Computed values

Mo substituting for Al at the Σ5 (310)[001] symmetric tilt grain boundary in IrAl with the CsCl structure, A = 0.85 nm² per solute by r2SCAN (remark: not checked against measurements) → minimum segregation energy over all sites, relative to a substitutional site in bulk IrAl (negative if bound) -1.83 eV
Si substitution for Al at the coincidence-lattice interface between IrAl(110) and O-terminated α-quartz SiO2(0001), substituting for Al 0.6 Å from the interface plane, towards the SiO2, one solute atom per 1.27 nm², matched at 10:6 surface cells, rotated by 0°, SiO2 strained by 1.4% and -0.6% by r2SCAN (remark: not checked against measurements; an idealized interface, with no sites tried inside the SiO2; the partner has distorted; the host has moments that may be an artifact) → ΔE_seg from a substitutional site in bulk IrAl (negative = attractive) -1.20 eV